First-principles data

Crystal, Space group, System, Theory, Remark, Theoretical bandgap energy [eV]
trigonal Cl6KLiMn(11-20), "P312, no. 149", film 12.5 angstroms in thickness, r2SCAN meta-GGA, doubtful: the cell's symmetry or starting geometry may have kept it from a lower structure, 0.2
monoclinic AgAu2Cu2Pd2(001), "C2/m, no. 12", film 5.9 angstroms in thickness, HSEsol, -, 0.0
orthorhombic CuHf2N4Y, "Cmcm, no. 63", -, r2SCAN meta-GGA, -, 0.4
PdSn, -, "(110) surface slab, thickness ~10 Å, Si replacing the outermost Sn atoms", r2SCAN meta-GGA, -, 0.0
AlRh2Ta, -, "(110) surface slab, thickness ~10 Å, Ga replacing the outermost Al atoms", HISS, -, 0.0
Sr3CaAu2P2, Cm, -, HSE06 hybrid DFT, -, 1.0
tetragonal Ni2RhSc3(110), "P4/mmm, no. 123", film 8.9 angstroms in thickness, r2SCAN meta-GGA, -, 0.0
La6CO5, C2/m, -, r2SCAN meta-GGA, -, 0.0
BaPdS2, -, "(110) film, about 11 Å thick, with Pb for the outermost Ba", HSEsol, -, 1.5
monoclinic CdCu4Ge2S2Se6Zn, "Cm, no. 8", -, sX-LDA, -, 1.1
tetragonal MoTa3W4(110), "P4/mmm, no. 123", film 9.0 angstroms in thickness, r2SCAN meta-GGA, -, 0.0
hexagonal BaInPd(10-10), "P-62m, no. 189", film 20.1 angstroms in thickness, HISS, -, 0.0